Formula, Symmetry, Method, Remark, Mixing energy relative to TiO and ZrO in the P-62m structure [meV atom⁻¹]
hexagonal O6TiZr5, "P-6, no. 174", rSCAN, doubtful: it includes the strain energy of another functional's geometry, 20.65